First-principles data

amorphous InGaZnO4 (cooled at 3 K/ps), In atom (bonded to 5 O; 3.62 Å from the defect) at an O vacancy (charge +2; the missing O was bonded to 1 Ga and 2 Zn; nearest metals Ga at 2.0 Å, Zn at 2.1 Å, Zn at 2.7 Å, Ga at 3.1 Å and Ga at 3.1 Å) | HSE06 on r²SCAN geometries (remark: such values missed their lab check, which had only other elements; a learned potential made the glass; the structure isn't a minimum in HSE06; includes a lasting rearrangement of the glass) | ¹¹⁵In nuclear quadrupole coupling constant (C_Q) -303 MHz
amorphous SiO2 surface with an OH density of 4.1 nm⁻², MoO2Cl2 adsorbed on a full inhibitor layer of butanoic acid (bound by nPrCOOH + OH* → C4H7O2* + H2O; 3.4 per nm²), less one molecule per cell,, lateral cell area: 1.45 nm² | rev-vdW-DF2//r²SCAN+rVV10 (remark: not checked against measurements; one patch of a glass that a learned potential made; the slab has a lower form) | energy of molecular adsorption, with negative values meaning bound -0.64 eV
Cl-terminated m-HfO2(-111) (9.2 Cl nm⁻²), reaction Hf(hfac)* + 3 Cl* → Hf vacancy + HfCl3(hfac)(g) at a top Hf atom (originally bonded to 4 O and 3 Cl), lateral cell area of 1.31 nm² | HSE06-D3(BJ)//r²SCAN+rVV10 (remark: not checked against measurements; includes the strain of a crowded layer; may include a rearrangement of the surface) | desorption energy (E_des) of the etch product 2.28 eV
pristine Ru(0001), reaction HfCp(NMe2)3 → Hf(C5H5)(NMe2)2* + NMe2* (HfCp(NMe2)3 = (cyclopentadienyl)tris(dimethylamido)hafnium) at a full inhibitor layer of acetic acid (bound by AcOH → C2H3O2* + ½ H2; 7.6 per nm²), supercell area 1.57 nm², p_gas = 10 Pa | transition-state theory on rev-vdW-DF2//r²SCAN+rVV10 (remark: not checked against measurements; a structure isn't fully relaxed; a surface atom is drawn up, over an unknown barrier; from a constrained structure, not a true saddle; the final products' energy is unknown; with estimated vibrations) | common logarithm of the net per-site reaction rate in s⁻¹ at 150 °C, competition from other reactions ignored -89.4 | common logarithm of the net per-site reaction rate in s⁻¹ at 250 °C, competition from other reactions ignored -73.6 | common logarithm of the net per-site reaction rate in s⁻¹ at 350 °C, competition from other reactions ignored -62.9